DFT results

According to MS0, Sc substituting for Ti in TiRh3 (Pm-3m) (1 in 8) (remark: doubtful: it includes the strain energy of another functional's geometry) has a substitutional energy of 0.45 eV.
According to WC, the CoCuAl2 (110) surface (Fm-3m) (10.2 Å slab) (remark: doubtful: it includes the strain energy of another functional's geometry) has a surface formation energy of 1.61 J m⁻².
According to vdW-DF-cx, the (100) surface of LaPdAuGe2 (P4/nmm) (4.4 Å film) (remark: doubtful: it includes the strain energy of another functional's geometry) has a surface formation energy of 1.36 J m⁻².
At the MACE-MPA-0 (machine-learned potential) level, Pb3Sn2SeTe4 (I4/mmm) shows an E_form of -0.40 eV/atom.
According to BEEF-vdW, the Ti2ZnGe3 (110) surface (Amm2) (7.7 Å slab) (remark: doubtful: it includes the strain energy of another functional's geometry) has a surface formation energy of 1.20 J m⁻².
According to PET-OMAD-S (machine-learned potential), monoclinic copper germanium sulfide has a cell volume per atom of 17.9 Å^3/atom.
At the GGA-PBEsol level, the WP4 (001) surface (C2/c) (10.9 Å slab) shows a density of electronic states g(E) within roughly 0.2 eV on either side of the Fermi level of 0.318 states/eV per atom.
According to rVV10, a sheet of Hf2TaSSe5 (Cm) (1 layer) has a density of electronic states g(E) within roughly 0.2 eV on either side of the Fermi level of 0.341 states/eV per atom.
According to PBEsol+DMFT, a (0001)-oriented film of Fe2Co3 (t_film ≈ 10 Å, surface ∥ parent {111}_cubic, outermost Fe → Ni) has a maximum long-time d-shell magnetic moment in the paramagnetic phase of 0.821 Bohr magnetons, a maximum equal-time d-shell moment of 1.622 Bohr magnetons and a quasiparticle mass enhancement 1/Z of 2.358.
At the HSE06 hybrid DFT level, a Sb atom occupying a Ti lattice site in γ-titanium aluminide (substituted fraction x = 1/16) (remark: doubtful: it includes the strain energy of another functional's geometry) shows a substitutional energy of 0.89 eV.
At the r2SCAN meta-GGA level, the Mg8AuAl2 (001) surface (Immm) (14.3 Å slab) shows a work function of 4.05 eV.
At the DFT-LDA level, a Pb atom occupying a Ca lattice site (site 1 of 3) in Ca5Y3S8 (R-3m) (substituted fraction x = 1/10) (remark: doubtful: it includes the strain energy of another functional's geometry) shows a substitutional energy of 4.23 eV.